Computed values

V4GaLiO8 (I-4) by r2SCAN -> mean local plus induced spin moment per V atom 1.85 Bohr magnetons
TiKCl4 (C2/c) by r2SCAN+U+rVV10 -> mean local plus induced spin moment per Ti atom 1 Bohr magnetons
ZnMnF4 (P21/c) by r2SCAN+U -> mean local plus induced spin moment per Mn atom 5 Bohr magnetons
Bi2CuO4 (I4/mmm) by r2SCAN -> mean local plus induced spin moment per Cu atom 0.60 Bohr magnetons
FeSeO4F (C2/c) by r2SCAN+U -> mean local plus induced spin moment per Fe atom 5 Bohr magnetons
Ba3Bi2RuO9 (P-1) by r2SCAN -> mean local plus induced spin moment per Ru atom 3 Bohr magnetons
Bi2GdO4Cl (P4/mmm) by r2SCAN -> mean local plus induced spin moment per Gd atom 7 Bohr magnetons
KNaFeSi4O10 (P-1) by r2SCAN+U -> mean local plus induced spin moment per Fe atom 4 Bohr magnetons
MnZrSb2 (C2/m) by r2SCAN -> mean local plus induced spin moment per Mn atom 3.82 Bohr magnetons
Ti2MnO4 (I4_1/a) by r2SCAN+U -> mean local plus induced spin moment per Mn atom 5 Bohr magnetons, mean local plus induced spin moment per Ti atom 1 Bohr magnetons
SrRuF5 (C2/c) by r2SCAN -> mean local plus induced spin moment per Ru atom 1 Bohr magnetons
TiInBa2O6 (Fm-3m) by r2SCAN -> mean local plus induced spin moment per O atom 0.17 Bohr magnetons